First-principles data

At the DFT (r2SCAN) level, TiH2 (P63mc) shows a theoretical density of 3.76 g cm⁻³, a cohesive energy Ec of 3.57 eV per atom and a total density of states (TDOS) at EF of 0.256 per eV per atom. Experimentally, TiH2 (phase not stated) has a density of 3.9 g/cm³ (285 K) and a cohesive energy of 3.59 eV per atom.
At the DFT (r2SCAN) level, TaNiPt2 (P21) shows a theoretical density of 18.01 g cm⁻³, a cohesive energy Ec of 6.64 eV per atom and a total density of states (TDOS) at EF of 0.40 per eV per atom.
According to BEEF-vdW, BaAgP (P63/mmc) has a theoretical density of 5.67 g cm⁻³.
According to DFT (r2SCAN), Ba4Ti3Si3O16 (Pc) has a theoretical density of 4.37 g cm⁻³, a ΔE vs. competing phases of 19 meV atom⁻¹ and a cohesive energy Ec of 6.44 eV per atom.
At the r2SCAN+rVV10 level, Ba2CaSb2 (P-3m1) shows a theoretical density of 4.57 g cm⁻³, a ΔE vs. competing phases of 125 meV atom⁻¹ and a cohesive energy Ec of 3.62 eV per atom.
At the r2SCAN+rVV10 level, Li2PdSe2 (Cmc21) shows a theoretical density of 5.06 g cm⁻³ and a cohesive energy Ec of 3.54 eV per atom.
According to r2SCAN+rVV10, In3NbTe4 (I-43m) has a theoretical density of 5.78 g cm⁻³, a ΔE vs. competing phases of 216 meV atom⁻¹ and a cohesive energy Ec of 3.33 eV per atom.
At the DFT (r2SCAN) level, Rb2KZrOF5 (I4mm) shows a theoretical density of 3.57 g cm⁻³, a ΔE vs. competing phases of 31 meV atom⁻¹ and a cohesive energy Ec of 4.88 eV per atom.
At the DFT (r2SCAN) level, LuCuO2 (R-3m) shows a theoretical density of 7.76 g cm⁻³, a ΔE vs. competing phases of 29 meV atom⁻¹ and a cohesive energy Ec of 6.05 eV per atom.
According to r2SCAN+rVV10, Tl2Hg3SeS3 (Cc) (non-spin-polarized) has a theoretical density of 8.40 g cm⁻³ and a cohesive energy Ec of 2.41 eV per atom.
According to r2SCAN+rVV10, Cu2MgGeSe4 (Pc) has a theoretical density of 5.01 g cm⁻³, a ΔE vs. competing phases of 32 meV atom⁻¹ and a cohesive energy Ec of 3.68 eV per atom.
At the DFT (r2SCAN) level, LiRu2Rh2 (R-3m) shows a theoretical density of 10.15 g cm⁻³, a ΔE vs. competing phases of 49 meV atom⁻¹, a cohesive energy Ec of 5.05 eV per atom and a total density of states (TDOS) at EF of 0.68 per eV per atom.
At the r2SCAN+rVV10 level, K3SeBr (R3c) shows a theoretical density of 2.22 g cm⁻³ and a cohesive energy Ec of 2.87 eV per atom.
At the DFT (r2SCAN) level, Cs2TlIrBr6 (Fm-3m) shows a theoretical density of 5.36 g cm⁻³ and a cohesive energy Ec of 3.05 eV per atom.
According to r2SCAN+rVV10, defect chalcopyrite zinc indium telluride has a theoretical density of 5.72 g cm⁻³, a ΔE vs. competing phases of -17 meV atom⁻¹ and a cohesive energy Ec of 2.90 eV per atom. When ZnIn2Te4 (I-4) is measured, the density is 5.83 g/cm³ (defect chalcopyrite).
At the DFT (r2SCAN) level, YCBr (C2/m) shows a theoretical density of 4.48 g cm⁻³, a ΔE vs. competing phases of -8 meV atom⁻¹, a cohesive energy Ec of 5.65 eV per atom and a total density of states (TDOS) at EF of 0.25 per eV per atom.
At the DFT (r2SCAN) level, LiCa2SiN3 (C2/m) shows a theoretical density of 2.98 g cm⁻³, a ΔE vs. competing phases of 28 meV atom⁻¹ and a cohesive energy Ec of 4.76 eV per atom.
According to DFT (r2SCAN), PbGeS3 (Pnma) has a theoretical density of 5.65 g cm⁻³, a ΔE vs. competing phases of 146 meV atom⁻¹ and a cohesive energy Ec of 3.51 eV per atom. Experimentally, PbGeS3 (monoclinic, P21/c) has a density of 5.05 g/cm³.
At the DFT (r2SCAN) level, Sc2Tc3Si (P63/mmc) shows a theoretical density of 6.98 g cm⁻³, a ΔE vs. competing phases of 24 meV atom⁻¹, a cohesive energy Ec of 5.77 eV per atom and a total density of states (TDOS) at EF of 0.60 per eV per atom.
According to DFT (r2SCAN), sodium tetrachlorobismuthate (NaBiCl4) (P-1) has a theoretical density of 3.88 g cm⁻³, a ΔE vs. competing phases of 6 meV atom⁻¹ and a cohesive energy Ec of 2.90 eV per atom.
At the DFT (r2SCAN) level, Li3Sc(BO3)2 (P-3) shows a theoretical density of 2.68 g cm⁻³, a ΔE vs. competing phases of 23 meV atom⁻¹ and a cohesive energy Ec of 5.95 eV per atom.
At the DFT (r2SCAN) level, Li2AlO2F (P-3m1) shows a theoretical density of 3.20 g cm⁻³, a ΔE vs. competing phases of 0 meV atom⁻¹ and a cohesive energy Ec of 5.25 eV per atom.
According to DFT (r2SCAN), Nb2Bi (P4/nmm) has a theoretical density of 9.51 g cm⁻³, a cohesive energy Ec of 5.08 eV per atom and a total density of states (TDOS) at EF of 0.673 per eV per atom.
At the DFT (r2SCAN) level, Ca3Ga2TiO8 (Pc) shows a theoretical density of 4.37 g cm⁻³, a ΔE vs. competing phases of 14 meV atom⁻¹ and a cohesive energy Ec of 5.73 eV per atom.
At the vdW-DF3-opt2 level, Hg2AuNbF6 (Cm) (non-spin-polarized) shows a theoretical density of 7.20 g cm⁻³ and a total density of states (TDOS) at EF of 0.093 per eV per atom.
At the DFT (r2SCAN) level, RbGeSiH (P3m1) shows a theoretical density of 3.53 g cm⁻³, a ΔE vs. competing phases of 24 meV atom⁻¹ and a cohesive energy Ec of 3.07 eV per atom.
At the DFT (r2SCAN) level, Li2BaPt (Pmmn) shows a theoretical density of 6.17 g cm⁻³, a ΔE vs. competing phases of 17 meV atom⁻¹, a cohesive energy Ec of 3.20 eV per atom and a total density of states (TDOS) at EF of 0.27 per eV per atom.
At the r2SCAN+rVV10 level, Ag3ScF12 (R-3) shows a theoretical density of 4.56 g cm⁻³ and a cohesive energy Ec of 3.42 eV per atom.
At the DFT (r2SCAN) level, Li8CeO6 (R-3) shows a theoretical density of 3.35 g cm⁻³, a ΔE vs. competing phases of 16 meV atom⁻¹ and a cohesive energy Ec of 4.56 eV per atom.
According to r2SCAN+rVV10, AgAuO3 (Cc) has a theoretical density of 9.28 g cm⁻³, a ΔE vs. competing phases of 59 meV atom⁻¹ and a cohesive energy Ec of 3.25 eV per atom.
At the DFT (r2SCAN) level, ThOs2Ge2 (I4/mmm) shows a theoretical density of 13.69 g cm⁻³, a ΔE vs. competing phases of 11 meV atom⁻¹, a cohesive energy Ec of 6.48 eV per atom and a total density of states (TDOS) at EF of 0.50 per eV per atom.
At the r2SCAN+rVV10 level, AcTeBr (P4/nmm) shows a theoretical density of 7.29 g cm⁻³, a ΔE vs. competing phases of 19 meV atom⁻¹ and a cohesive energy Ec of 4.76 eV per atom.